Simulation summary

formula	space group	system	functional	result
NbV2As	Cmcm	on the lattice of NbV2P	LDA	density of states within about 0.2 eV of the Fermi level 0.679 states/eV per atom
LaYFe2CGe2	No. 8	+0.5% uniaxial strain parallel to [100]	PBEsol	density of states within about 0.2 eV of the Fermi level 0.536 states/eV per atom; energy relative to the unstrained cell 0.248 meV/atom; uniaxial stress, positive in tension 1.058 GPa